Simulation summary

We ran LAK on r2SCAN geometries on an O atom (bonded to 3 Ga; 3.57 Å from the defect) at an O vacancy (charge 0; the missing O was bonded to 1 Ga and 2 Zn; nearest metals Ga at 1.5 Å, Zn at 1.6 Å, Zn at 2.5 Å, Ga at 3.2 Å and Ga at 3.5 Å) in a-GaZnO (Ga:Zn = 5:1) (remark: such values missed their lab check; a learned potential made the glass) and found that its ¹⁷O quadrupolar coupling constant C_Q is 5.24 MHz.

When an O atom (bonded to 4 Ga; to 3 Ga without the defect; 3.64 Å from the defect) at an O vacancy holding one H (charge -1; as H on metal; the missing O was bonded to 3 Ga; nearest metals Ga at 1.9 Å, Ga at 2.1 Å, Ga at 2.2 Å, Ga at 3.2 Å and Ga at 3.3 Å) in a-InGaO (In:Ga = 1:5) is calculated with HSE06 on r2SCAN geometries (remark: such values missed their lab check; a learned potential made the glass; metals trap two of the electrons, and in HSE06 such forms are almost never as stable as charge +1; the sign means little, as η is near 1), the ¹⁷O quadrupolar coupling constant C_Q is -1.87 MHz.

We ran LAK on r2SCAN geometries on an O atom (bonded to 1 In and 2 Ga; 2.84 Å from the defect) at an O vacancy (charge 0; the missing O was bonded to 2 In and 1 Ga; nearest metals Ga at 1.5 Å, In at 1.8 Å, In at 2.3 Å, Ga at 3.4 Å and Ga at 3.4 Å) in a-InGaO (In:Ga = 1:2) (remark: such values missed their lab check; a learned potential made the glass) and found that its ¹⁷O quadrupolar coupling constant C_Q is 4.92 MHz.

When an O atom (bonded to 3 In and 1 Ga; 3.15 Å from the defect) at interstitial H (charge -1; as a hydroxyl; nearest metals In at 2.5 Å, Ga at 2.7 Å, In at 2.8 Å, In at 2.8 Å and Ga at 2.9 Å) in a-InGaO (In:Ga = 2:1) is calculated with HSE06 on r2SCAN geometries (remark: such values missed their lab check; a learned potential made the glass; it may ionize in a larger cell; metals trap two of the electrons, and in HSE06 such forms are almost never as stable as charge +1; includes a lasting rearrangement of the glass), the ¹⁷O quadrupolar coupling constant C_Q is 2.64 MHz.